Calculated properties

With PBEsol, we obtain for TiCoAl (space group P3m1, trigonal) a calculated VBM–CBM gap of 0.0 eV.
Calculations on In2GaSb3 (space group Imm2, orthorhombic) with r2SCAN yield a calculated VBM–CBM gap of 0.3 eV.
With HSE06@PBE, we obtain for Pd3Nb2Se8 (space group Pbam, orthorhombic) (at 1.5 GPa) a calculated VBM–CBM gap of 0.9 eV.
Calculations on NaInI2O6 (space group Pc) with HSE06@PBE yield a calculated VBM–CBM gap of 1.7 eV.
With HSE06, we obtain for Ta2O5 (space group P-1, triclinic) (on the lattice of V2O5) a calculated VBM–CBM gap of 4.7 eV. Measurements on unstrained Ta2O5 (phase not stated) find a band gap of 3.9 eV.
With LDA, we obtain for HfZr3O8 (space group Pmm2, orthorhombic) (-2.4% uniaxial strain along [010]) a calculated VBM–CBM gap of 4.1 eV.
Calculations on KYGa2Sb2 (space group Pmm2) with PBE yield a calculated VBM–CBM gap of 0.0 eV.
Calculations on LuYAg6 (space group R-3m, rhombohedral) with rVV10 yield a calculated VBM–CBM gap of 0.0 eV.
Calculations on cubic perovskite BaTiO3 with PBEsol yield a calculated VBM–CBM gap of 1.8 eV. Experimentally, it has a band gap of 3.41 eV (thermal gap from high-temperature equilibrium conductivity (above 600 C), conductivity minimum vs PO2).
Calculations on TiCu (space group P-6m2, hexagonal) (at 5 GPa) with RPBE yield a calculated VBM–CBM gap of 0.0 eV.
Calculations on wurtzite SiC with GW (G0W0@PBE) yield a calculated VBM–CBM gap of 3.1 eV. In experiments on it, the band gap is 3.3 eV (2H, indirect).
Calculations on an isolated sheet of SnSc2Te4 with HSE06 yield a calculated VBM–CBM gap of 0.9 eV.